According to LDA+SOC, C1 Ge4 Pb1 Si4 [R3m] has a density of electronic states g(E) within roughly 0.2 eV on either side of the Fermi level of 0.232 states/eV per atom. At the Stillinger-Weber (force field) level, Cd1 Se3 Te1 Zn3 [Pmm2] (remark: without LO-TO splitting) shows a highest-frequency Γ mode without LO–TO splitting of 319 cm^-1. At the DFT (PBE) level, ScInN2 [P4/mmm] (+2% uniaxial strain along [001]) shows an average volume per atom of 12.6 Å^3/atom. According to PET-OMat-S (machine-learned potential), TiWRuAg [P4mm] has an elastic stiffness c44 of 91.50 GPa, a polycrystalline Poisson's ratio ν (Hill average) of 0.321, a polycrystalline P-wave velocity of 4.492 km/s, an aggregate shear-wave velocity VS of 2.304 km/s and a θD from the mean sound velocity of 303.1 K. According to DFT (PBEsol), L12 LaTl3 has a bulk modulus B0 of 54 GPa. According to PET-OMAD-S (machine-learned potential), C1 Hf1 N1 Ti1 [P4/mmm] (ε_[001] = -0.8%, uniaxial) has a wavenumber of the lowest-lying optical phonon at the Brillouin zone centre (negative if imaginary) of 224.3 cm^-1. According to DFT-LDA, the tin silicide SnSi2 [Fm-3m] (remark: doubtful: it includes the strain energy of another functional's geometry) has an energy difference ΔE with respect to the I-4m2 phase of 564.0 meV per atom. At the HSE06@PBE level, delafossite AgAlO2 [R-3m] (-3.6% uniaxial strain along [0001], other dimensions held) shows a computed minimum vertical band gap of 4.033 eV.